V2FePt (P4/mmm)
functional: r2SCAN meta-GGA
bare conduction-electron plasma energy E<sub>p</sub>: 4.50 eV
minimum principal-axis bare plasma energy ħω_p,min: 2.55 eV
lowest plasmon energy: 11.63 eV
fraction of incident sunlight absorbed by an opaque specimen: 36 %
visible transmittance T<sub>vis</sub> at a film thickness of 10 nm: 12 %
width of the hyperbolic region: 0.00 eV

C12H12N2O8S (P-1)
functional: r2SCAN+rVV10
shortest H–O distance: 1.02 Å
shortest H–N distance: 1.05 Å
shortest C–H distance: 1.08 Å
shortest C–O distance: 1.22 Å
C–C nearest-neighbor distance: 1.38 Å
shortest O–S distance: 1.46 Å

FePd6Au (P4/mmm)
functional: r2SCAN meta-GGA
magnitude of the Fe spin magnetic moment with spin-orbit coupling: 3.56 Bohr magnetons
total spin magnetic moment with spin-orbit coupling: 5.19 μB per formula unit

TaCoAl (P-62m, hexagonal)
functional: r2SCAN meta-GGA
CIELAB lightness L*: 79
CIE 1976 a* coordinate: 1
b* (CIELAB color): 0.00
colour coordinate C* (CIELAB): 1

Mg<sub>2</sub>Ru<sub>5</sub>B<sub>4</sub> (Pbam, orthorhombic)
functional: r2SCAN meta-GGA
R(450 nm): 48 %
R(550 nm): 49 %
R(633 nm): 49 %
R(650 nm): 49 %

beta-LaNiSb<sub>3</sub>
functional: r2SCAN meta-GGA
antimony 5s occupation number per atom: 1.7
barycentre of the filled part of the Sb 5s band referenced to the Fermi energy: -9.41 eV
antimony 5p occupation number per atom: 3.4
barycentre of the filled part of the Sb 5p band referenced to the Fermi energy: -3.03 eV

Rb<sub>2</sub>SmErS<sub>4</sub> (P2/m, monoclinic)
functional: HSE06 hybrid DFT
remark: 4f levels left out
computed VBM–CBM gap: 3.15 eV

Ti<sub>3</sub>BBi (P6<sub>3</sub>/mmc, hexagonal)
functional: r2SCAN meta-GGA
resistivity–mean free path product along the worst axis: 33.9 ×10⁻¹⁶ Ω m²

Y<sub>2</sub>Rh<sub>3</sub>PtSi<sub>4</sub> (P-4m2, tetragonal)
functional: r2SCAN meta-GGA
average volume per atom: 16.5 Å³ per atom

RhI2Cl (C2/m)
functional: HSE06 hybrid DFT
computed VBM–CBM gap: 1.82 eV

ScCoRuSi<sub>2</sub> (I-4m2, tetragonal)
functional: r2SCAN meta-GGA
Drude plasma frequency: 4.80 eV
r.m.s. Fermi speed: 5.88 ×10⁵ m/s
product of electrical resistivity ρ and carrier mean free path λ: 12.7 ×10⁻¹⁶ Ω m²
smallest intraband plasma frequency: 4.16 eV
plasma frequency along the direction where it is highest: 5.86 eV
resistivity scaling figure of merit ρλ for the best axis: 8.79 ×10⁻¹⁶ Ω m²

Ag<sub>12</sub>Ga<sub>6</sub>Al (R-3, rhombohedral)
functional: r2SCAN meta-GGA
Fermi-level density of states: 0.26 per eV per atom

HfV<sub>6</sub>P<sub>4</sub> (P-6m2, hexagonal)
functional: r2SCAN meta-GGA
saturation magnetisation μ_0M_s: 0.18 T
Fermi-level spin polarization: -28 %

BaCu(SeO<sub>3</sub>)<sub>2</sub> (Pmn2<sub>1</sub>, orthorhombic)
functional: r2SCAN+U
VBM offset between the two spin channels: 0.28 eV
absolute difference between majority- and minority-spin CBM energies: 2.25 eV

nickel perrhenate (NiRe<sub>2</sub>O<sub>8</sub>) (C2/m, monoclinic)
functional: r2SCAN+U+rVV10
net spin moment: 0.18 μB per atom

Ca<sub>2</sub>MgMoN<sub>4</sub> (Pmn2<sub>1</sub>, orthorhombic)
functional: r2SCAN meta-GGA
remark: elastically unstable
volumetric mass density: 3.48 g/cm³

Y<sub>2</sub>Co (Pnma, orthorhombic)
functional: r2SCAN meta-GGA
net spin moment: 0.00 μB per atom

AgGaCr<sub>4</sub>Se<sub>8</sub> (F-43m, cubic)
functional: r2SCAN meta-GGA
VBM offset between the two spin channels: 0.01 eV
absolute difference between majority- and minority-spin CBM energies: 0.70 eV

Mo3Fe8Ru (P3m1)
functional: r2SCAN meta-GGA
resistivity–mean free path product along the worst axis: 20.5 ×10⁻¹⁶ Ω m²
transport spin polarization: 15 %

Sr2GeSe2S2 (P21/m)
functional: r2SCAN+rVV10
B<sub>0</sub>: 39 GPa

MnICl (P2<sub>1</sub>/m, monoclinic)
functional: r2SCAN+U+rVV10
distance to the convex hull: 22 meV per atom
volumetric mass density: 4.07 g/cm³
ΔE<sub>f</sub> with SOC: -1.210 eV per atom

W<sub>13</sub>Mn<sub>3</sub> (Amm2, orthorhombic)
functional: r2SCAN meta-GGA
shortest W–Mn distance: 2.68 Å

Ni5Pt7 (Pmmm)
functional: r2SCAN meta-GGA
density of states at the Fermi energy including spin-orbit interaction: 1.01 per eV per atom
cohesive energy including spin-orbit coupling: 4.95 eV per atom

Sr2PtHfO6 (Fm-3m)
functional: r2SCAN meta-GGA
energy separation between the two highest valence bands: 0.00 eV